DFT results

Compound  Space group  Method  Energy of mixing from InVO4 and InTaO4 in the Cmcm structure [meV/atom]  Hole mass (harmonic mean over directions) [m_e]
indium tantalum vanadium oxide (In2TaVO8)  Amm2, orthorhombic  DFT (PBEsol)  7.595  1.671